DFT results

Q: What does PBE0 give for Ca<sub>3</sub>MgF<sub>8</sub> in Immm?
A: The V/N is 14.7 Å^3/atom.

Task: estimate the PET-MAD-S 1.6 (machine-learned potential) result for Pd3Ag4 in Immm.
Answer: V/N 16.3 Å^3/atom